Calculated properties

r2SCAN+SOC run on monoclinic Hf2InTe4 (hafnium indium telluride) in P2/m, #10, neutral In(Hf) center (site 2 of 2), relative to the pure elements, supercell of 28 atoms (remark: doubtful: it includes the strain energy of another functional's geometry) finished: E_f = 1.28 eV
HSE06 run on monoclinic K2VBr6 (potassium vanadium bromide) in C2/m, #12, (001) surface plane, 11.8 Å slab finished: net spin moment = 0.11 Bohr magnetons per atom